* α-cristobalite SiO2(101) at a hydroxyl coverage of 4.9 nm⁻² (one OH per silanol Si), reaction O-Si(SiCl3)Cl2* + OH → O-Si(SiCl3)Cl(OH)* + Cl (ligand's substitution by a radical; following O-H* + Si2Cl6 → O-Si(SiCl3)Cl2* + HCl; the grafted Si is bonded to one O of the surface; SiCl3 = trichlorosilyl), 1.63 nm² supercell: HSE06-D3(BJ)//r2SCAN+rVV10 theoretical band gap of the thin slab before the reaction step (surface states included) 6.80 eV, highest occupied orbital energy E_HOMO of the unreacted slab (vacuum level at zero) -8.32 eV, vacuum-referenced LUMO level of the slab prior to the reaction -1.52 eV, theoretical band gap of the thin slab at the transition state (surface states included) 3.07 eV, theoretical energy gap of the reacted thin slab including surface states once any gaseous product has left 6.81 eV, E_HOMO − E_vac of the slab after the reaction step with any gaseous product removed -8.07 eV
* free-standing (101) slab of monoclinic (P21/c) HfO2 with 8 cation layers, double-sided H2O adsorption, 3 per side per 41 Å² cell: r2SCAN+rVV10 (remark: not checked against measurements; sensitive to the arrangement of H; the k-mesh can miss a band edge) electron affinity from the bulk CBM, averaged over both surfaces 1.52 eV